Simulation summary

compound & case & method & remark & electronic reaction energy [eV] & reaction free energy with each gas at 1 bar (200 °C) [eV] & reaction free energy with each gas at 1 bar (300 °C) [eV] & reaction free energy with each gas at 1 bar (400 °C) [eV] \\
\hline
the reaction 2 AlH3(N(CH3)3)(g) + MoO2Cl2(g) → Mo(s) + 2 AlCl(g) + N(CH3)3(g) + HCN(g) + 2 CO(g) + 7 H2(g) & - & optB88-vdW//rev-vdW-DF2 & this method missed its lab check, putting depositions too far uphill & 7.44 & -0.13 & -1.47 & -2.81 \\
the reaction 1/2 [RhCl(PF3)2]2(g) + 1/3 NH3(g) → Rh(s) + 2 PF3(g) + 1/6 N2(g) + HCl(g) & - & rev-vdW-DF2 & this method missed its lab check, putting depositions too far uphill & 1.33 & -0.63 & -0.99 & -1.34 \\
reaction RhH(PF3)4(g) + AlI3(g) + H2(g) → RhAl(s) + 4 PF3(g) + 3 HI(g) & - & rev-vdW-DF2 & this method missed its lab check, putting depositions too far uphill & 2.46 & -0.72 & -1.31 & -1.89 \\
reaction IrCp(CO)2(g) + 1/2 CH3CH(CH3)OH(g) → Ir(s) + CpH(g) + 1/2 CH3C(CH2)OH(g) + 2 CO(g) & - & rev-vdW-DF2 & this method missed its lab check, putting depositions too far uphill & 1.78 & 0.22 & -0.08 & -0.36 \\
reaction NiCp(NO)(g) + 2 SiH4(g) → NiSi2(s) + 2 C2H2(g) + CO(g) + 3 H2(g) + NH3(g) & - & optB88-vdW//rev-vdW-DF2 & this method missed its lab check, putting depositions too far uphill & 1.25 & -1.56 & -2.11 & -2.68 \\
reaction Co(CO)3(NO)(g) + HCHO(g) → Co(s) + CO2(g) + 3 CO(g) + H2(g) + 1/2 N2(g) & - & optB88-vdW//rev-vdW-DF2 & this method missed its lab check, putting depositions too far uphill & 0.04 & -2.38 & -2.82 & -3.26 \\
the reaction 3 Rh(acac)(CO)2(g) + 4 SiH3CH3(g) → Rh3Si4(s) + 3 CH3CCH(g) + 3 CH2CO(g) + 9 CO(g) + 12 H2(g) + CH3(g) & acac: acetylacetonate & rev-vdW-DF2 & this method missed its lab check, putting depositions too far uphill & 17.50 & 1.28 & -1.57 & -4.43 \\
the reaction Al(CH3)3(g) + 1/3 [CuCl]3(g) → Cu(s) + Al(CH3)2Cl(g) + CH3(g) & - & rev-vdW-DF2 & this method missed its lab check, putting depositions too far uphill & 0.36 & -0.12 & -0.21 & -0.30 \\
the reaction RuCl2(CO)3(g) + 4 [AlH(CH3)2]2(g) → RuAl6(s) + 2 AlCl(g) + 3 CO(g) + 4 H2(g) + 16 CH3(g) & - & rev-vdW-DF2 & this method missed its lab check, putting depositions too far uphill & 32.00 & 17.17 & 14.48 & 11.81 \\
reaction TiF4(g) + 4 SiH3N(CH3)2(g) → TiSi2(s) + 4 CH3NCH2(g) + 2 SiF2(g) + 8 H2(g) & - & optB88-vdW//rev-vdW-DF2 & this method missed its lab check, putting depositions too far uphill & 7.79 & 1.35 & 0.22 & -0.92 \\
reaction Co(tmeda)Cl2(g) + 3 SiH3N(CH3)2(g) → CoSi2(s) + tmeda(g) + 3 CH3NCH2(g) + SiCl2(g) + 6 H2(g) & tmeda: tetramethylethylenediamine & rev-vdW-DF2 & this method missed its lab check, putting depositions too far uphill & 3.06 & -1.96 & -2.82 & -3.70 \\
the reaction N2H4(g) → 2 H2(g) + N2(g) & - & rev-vdW-DF2 & not checked against measurements & -0.21 & -1.88 & -2.13 & -2.38 \\
reaction Ti(N(CH3)2)3Cp(g) + 1/2 [AlI3]2(g) + 7/2 H2(g) → TiAl(s) + CpH(g) + 3 HN(CH3)2(g) + 3 HI(g) & - & optB88-vdW//rev-vdW-DF2 & this method missed its lab check, putting depositions too far uphill & 5.20 & 3.65 & 3.28 & 2.93 \\
reaction 13/2 CoSi(s) + Co(CO)3(NO)(g) → 15/4 Co2Si(s) + 1/4 Si3N4(s) + 2 SiO2(s) + 3 C(s) & - & RPBE//rev-vdW-DF2 & this method missed its lab check, putting depositions too far uphill & -9.12 & -7.40 & -7.07 & -6.73 \\
reaction SiHCl3(g) → 1/4 Si(s) + 3/4 SiCl4(g) + 1/2 H2(g) & - & RPBE//rev-vdW-DF2 & not checked against measurements & 0.08 & 0.01 & 0.00 & -0.01 \\
net ALD reaction Mo(C6H6)2(g) + 2/3 Si3H8(g) → MoSi2(s) + 8/3 H2(g) + 2 C6H6(g) & - & rev-vdW-DF2 & this method missed its lab check, putting depositions too far uphill & -3.42 & -5.11 & -5.44 & -5.77 \\
reaction 5 NbF5(g) + 37/4 SiHCl3(g) + 37/4 H2(g) → Nb5Si3(s) + 25/4 SiF4(g) + 111/4 HCl(g) & - & RPBE//rev-vdW-DF2 & this method missed its lab check, putting depositions too far uphill & 8.65 & 2.65 & 1.40 & 0.16 \\
reaction Ir(C2H4)2Cp(g) → Ir(s) + 23/4 C(s) + 13/4 CH4(g) & - & optB88-vdW//rev-vdW-DF2 & this method missed its lab check, putting depositions too far uphill & -5.21 & -6.52 & -6.77 & -7.00 \\
the reaction NiCp(NO)(g) + AlI3(g) + 9/2 H2(g) → NiAl(s) + CpH(g) + NH3(g) + H2O(g) + 3 HI(g) & - & rev-vdW-DF2 & this method missed its lab check, putting depositions too far uphill & -1.79 & -1.31 & -1.30 & -1.28 \\
the reaction Ru(PhEt)(chd)(g) + 8 NH3(g) → Ru(s) + C6H6(g) + 8 HCN(g) + 14 H2(g) & PhEt: ethylbenzene, chd: 1,3-cyclohexadiene & RPBE//rev-vdW-DF2 & this method missed its lab check, putting depositions too far uphill & 15.73 & 3.42 & 1.53 & -0.39 \\
reaction Al3Sc(s) + AlH3(N(CH3)3)(g) → Al4C3(s) + ScN(s) + 6 H2(g) & - & rev-vdW-DF2 & this method missed its lab check, putting depositions too far uphill & -2.34 & -5.94 & -6.46 & -7.01 \\
reaction Ir(acac)(CO)2(g) + 2 AlCl3(g) + 2 H2(g) → IrAl(s) + Al(acac)Cl2(g) + 2 CO(g) + 4 HCl(g) & acac: acetylacetonate & r²SCAN+rVV10//rev-vdW-DF2 & this method missed its lab check, putting depositions too far uphill & 0.91 & -0.45 & -0.72 & -0.99 \\
reaction Pt(MeCp)(CH3)3(g) + SiH3N(CH3)2(g) → PtSi(s) + cyclo[C(CH2)CHCHCHCH](g) + CH3NCH2(g) + 3/2 C2H4(g) + 4 H2(g) & - & RPBE//rev-vdW-DF2 & this method missed its lab check, putting depositions too far uphill & 1.23 & -2.77 & -3.45 & -4.14 \\
reaction RuH2(PF3)4(g) + SiH3N(CH3)2(g) → RuSi(s) + 4 PF3(g) + CH3NCH2(g) + 3 H2(g) & - & RPBE//rev-vdW-DF2 & this method missed its lab check, putting depositions too far uphill & 1.64 & -2.90 & -3.73 & -4.56 \\